Calculated properties

Q: What does scalar-relativistic Hartree-Fock give for the isolated neutral Ti–Kr diatomic system (lowest electronic state found, head-on collision, vs. center-of-mass energy) (remark: not checked against measurements)?
A: The distance of closest approach at 1000 eV is 0.554 angstrom and the distance of closest approach at 3000 eV is 0.3843 angstrom.

Task: estimate the r2SCAN-D4//ωB97X-D3(BJ) result for the gas-phase dissociation C2F5CN → C2F5 + CN (parent molecule: pentafluoropropionitrile) (remark: not checked against measurements).
Answer: D_0 4.52 eV

Task: estimate the HSE06 on r2SCAN geometries result for an O atom (bonded to 1 In, 1 Ga and 1 Zn; 3.99 Å from the defect) at interstitial H (charge -1; as a hydroxyl; nearest metals Ga at 2.2 Å, In at 2.5 Å, Zn at 2.6 Å, Ga at 2.7 Å and Ga at 2.8 Å) in amorphous InGaZnO4 (cooled at 3 K/ps) (remark: such values missed their lab check; a learned potential made the glass; it may ionize in a larger cell; metals trap two of the electrons, and in HSE06 such forms are almost never as stable as charge +1; includes a lasting rearrangement of the glass).
Answer: ¹⁷O NMR quadrupolar coupling parameter C_Q 5.41 MHz

Task: estimate the binary-encounter-Bethe (BEB) theory on Hartree-Fock orbitals with an ωB97M-V threshold result for gaseous GaH(OiPr) (name: hydrido(isopropoxo)gallium) (remark: not checked against measurements).
Answer: electron-impact ionisation rate coefficient for Maxwellian electrons at kT = 2 eV 4e-16 m³/s, electron-impact ionisation rate coefficient for Maxwellian electrons at kT = 3 eV 2.7e-15 m³/s, electron-impact ionisation rate coefficient for Maxwellian electrons at kT = 5 eV 1.6e-14 m³/s and electron-impact ionisation rate coefficient for Maxwellian electrons at kT = 10 eV 8.4e-14 m³/s